DFT results

An ultrathin sheet of HfS2 was studied in PBEsol, where its electron affinity equals 5.15 eV.
Within PBE, trigonal Ti3CN2 (P-3m1) (remark: without LO-TO splitting) is found to have a highest zone-center phonon frequency of 642 cm⁻¹.